Formula	System	Functional	Remark	Result
hydroxylated β-Ga$_2$O$_3$(010) surface with 5.8 terminal and 5.8 bridging OH groups per nm²	Sn atom (in C4H12N2Sn; bonded to 2 N, and to 4 O of the surface) of the adsorbed product of the step O-H* + O-Sn(NMe2)3* → (O)2Sn(NMe2)2* + HNMe2 (earlier: Sn(NMe2)4 binds at O-H and loses NMe2 as HNMe2), coverage 0.73 × 10¹⁴ cm⁻²	PBEsol ΔSCF on r²SCAN+rVV10 geometries	not checked against measurements; the product may have lower forms	ΔBE of Sn 3d5/2 vs. 4-fold N-coordinated Sn in gas-phase Sn(N(CH3)2)4 -0.48 eV
(2×1)-reconstructed Si$_{0.5}$Ge$_{0.5}$(100) with each dimer atom capped by a single H	Sn atom (in C6H18N3Sn; bonded to 3 N, and to Si of the surface) of the adsorbed product of the step Si-H* + Sn(NMe2)4 → Si-Sn(NMe2)3* + HNMe2, coverage 0.82 × 10¹⁴ cm⁻²	r²SCAN ΔSCF on r²SCAN+rVV10 geometries	not checked against measurements; one random arrangement of the alloy; the product may have lower forms	ΔBE of Sn 3d5/2 vs. 4-fold N-coordinated Sn in gas-phase Sn(N(CH3)2)4 -1.32 eV; initial-state part of the Sn 3d5/2 shift (relative to Sn bonded to 4 N in gaseous Sn(NMe2)4) 0.29 eV; final-state (screening) part of the Sn 3d5/2 shift (relative to Sn bonded to 4 N in gaseous Sn(NMe2)4) -1.61 eV